Simulation summary

## the aqueous cleavage of the Zr-N bond of Zr(OH)3-NHZr(OH)3 (a cluster model of the oxidised surface of a nitride of Zr) by H2O2 (keeping its O-O bond), 3 further explicit waters, etchant at 1 mol/L, a path on which the metal first binds the new group
PBE0-D3(BJ)/SMD//B3LYP-D4 results
remark: this method missed its lab check; the metal has fewer neighbors than in many solids, so may react far more easily than its film; the metal may hold too few waters; ωB97M-V's barriers on metals are below measured ones; forms with a further bridge, which can be much lower, were left out
Gibbs energy barrier at 25 °C (largest rise from the reactants or any minimum reached first): 53.1 kJ/mol
log10 of the Eyring rate per bond in s⁻¹ (25 °C, 1 mol/L of etchant): 3.5

## monoclinic HfO2 [P21/c], S on O's site next to S on O's site, in its lowest form at each charge
HSE06 results
remark: not checked against measurements
change in formation energy at a hydrostatic volume change of -1.5% (charge +2, Fermi level at the valence band top): 147 meV
change in formation energy at a hydrostatic volume change of +1.5% (charge +2, Fermi level at the valence band top): -210 meV
change in formation energy at -2% biaxial strain in the (001) plane (charge +2, Fermi level at the valence band top): 748 meV
change in formation energy at +2% biaxial strain in the (001) plane (charge +2, Fermi level at the valence band top): -823 meV
change in formation energy at -1% strain under uniaxial stress along [100] (charge +2, Fermi level at the valence band top): -2 meV
change in formation energy at +1% strain under uniaxial stress along [100] (charge +2, Fermi level at the valence band top): -24 meV